MgNi15Ge4 (P4/mmm, #123) | DFT (r2SCAN) (remark: the magnetic order is undecided) | magnetization M: 0.13 μ_B/atom
Ti2VCoZnSi (P4/nmm, #129) | DFT (r2SCAN) | magnetization M: 0.15 μ_B/atom